Ti$_2$Ta$_2$Ru$_3$Cu in R3m, rhombohedral
functional: MACE-MPA-0 (machine-learned potential)
Voigt–Reuss–Hill shear modulus: 24.22 GPa
aggregate Young's modulus Y (VRH): 69.65 GPa
second-order elastic constant C$_{11}$: 263.7 GPa
second-order elastic constant C$_{12}$: 170.2 GPa
second-order elastic constant C$_{13}$: 136.2 GPa
second-order elastic constant C$_{33}$: 270.6 GPa

Zr$_2$Si(100) surface in I4/mmm, tetragonal, slab thickness = 3.9 Å
functional: HSE06
calculated bandgap: 0.00 eV
measured: bulk Zr2Si (tetragonal, I4/mcm): band gap = 0 eV (metallic, no gap)

SrAg$_2$GaSn in Imm2, orthorhombic
functional: r2SCAN
unit-cell edge length a: 4.412 Å
unit cell dimension b: 4.587 Å
length of lattice vector c: 11.62 Å
theoretical density: 6.943 g/cm³
mean NN distance: 2.797 Å
shortest interatomic contact: 2.558 Å

Ta$_5$Se$_2$, $\mathrm{V_{Se}}^{×}$ in a sheet, 28-atom simulation cell
functional: MS0
density of states within about 0.4 eV of the Fermi energy: 0.648 states/eV per atom

HfTiNbN$_3$(11$\bar{2}$0) surface in P3m1, trigonal, slab thickness = 7.7 Å
functional: PBEsol
surface energy γ: 2.80 J/m2

Ba$_2$NiPtO$_6$ in P3m1, trigonal
functional: optB88-vdW
remark: doubtful
hole effective mass m$_h$* harmonically averaged over directions: 2.406 m_e

K$_5$PdO$_2$Br in P4/mmm, tetragonal, $\mathrm{Sr_{K}}$ (10-fold site), 1 out of 20
functional: PBEsol
substitutional energy: -0.61 eV

Ba$_2$HgSbBi(100) surface in Cmc2$_1$, orthorhombic, slab thickness = 4.9 Å
functional: HSE06
calculated bandgap: 1.38 eV